Simulation summary

dissociation of adsorbed IrF6 into adsorbed IrF5 and F on B-precovered Ir(111) (21.3 B atoms per nm²), 1.03 nm² cell | harmonic transition-state theory on optB88-vdW//rev-vdW-DF2 (remark: the same calculation in rev-vdW-DF2 missed its lab check on clean surfaces' barriers; the surface itself rearranges; the search may have missed a lower arrangement of the layer; may be too fast, as any rise to the separated fragments isn't counted) | reactive sticking coefficient at 300 °C (log10) 0.0
conversion of surface-bound H2O to surface-bound OH and one H adatom on Rh(211) with acac preadsorbed at an areal density of 1.7 nm⁻², 1.78 nm² cell, acac: acetylacetonate | harmonic transition-state theory on optB88-vdW//rev-vdW-DF2 (remark: the same calculation in rev-vdW-DF2 missed its lab check on clean surfaces' barriers; any barrier to entering the layer is left out) | log10(s_r) at 300 °C, with s_r the reactive sticking coefficient without blocking by the layer -2.2
reaction N2H4* → 2 NH2* on Ru(0001) precovered with 1.3 hfac per nm², 1.59 nm² cell, hfac: hexafluoroacetylacetonate | harmonic transition-state theory on optB88-vdW//rev-vdW-DF2 (remark: the same calculation in rev-vdW-DF2 missed its lab check on clean surfaces' barriers; any barrier to entering the layer is left out) | log10(s_r) at 300 °C, with s_r the reactive sticking coefficient without blocking by the layer 0.0
reaction MoCp2Cl2* → Mo(cyclo[CCHCHCHCH])CpCl2* + H* on Mo(110) precovered with 3.4 C2H5 per nm², 1.75 nm² cell | harmonic transition-state theory on RPBE//rev-vdW-DF2 (remark: any barrier to entering the layer is left out; may be too fast, as any rise to the separated fragments isn't counted; further bonds break past the saddle) | log10(s_r) at 300 °C, with s_r the reactive sticking coefficient without blocking by the layer -7.7